Simulation summary

MACE-MPA-0 (machine-learned potential) run on zirconium germanate (ZrGeO4) [I4_1/amd] finished: lowest optical phonon at the zone centre (negative if imaginary) = 110.7 cm⁻¹
GGA-PBEsol run on RuNb2 [I4/mcm] finished: lowest optical phonon at the zone centre (negative if imaginary) = 77.66 cm⁻¹, reflectance at 589 nm = 63.91 %, refractive index at 589 nm = 3.551, extinction coefficient at 589 nm = 4.317, refractive index at 193 nm = 1.245, extinction coefficient at 193 nm = 2.842
PET-OMat-S+D3(BJ) (machine-learned potential) run on Rb2TeCl4Br2 [I4/mmm] finished: lowest optical phonon at the zone centre (negative if imaginary) = -32.29 cm⁻¹
GGA-PBEsol run on γ-Ta2Ba4O9 [P6_3/m] finished: lowest optical phonon at the zone centre (negative if imaginary) = 37.46 cm⁻¹, mean electronic relative permittivity = 3.944, long-wavelength refractive index (mean over directions) = 1.986, birefringence (extraordinary less ordinary index) = -0.124